{"compound": "α-cristobalite SiO2(101) with 4.9 single silanols per nm²", "system": "band of the torsion of OH bonded to Si (mixed with the rock of CH3 bonded to C; the higher in wavenumber of 2 such; one mode per cell) at the reacting site after the step O-H* + SiMe3(NEt2) → O-SiMe2(NEt2)* + CH4, 1.6 nm² cell", "method": "r²SCAN+rVV10", "remark": "such values missed their lab check in r2SCAN+rVV10; the product may have lower forms", "harmonic frequency [1/cm]": 1034}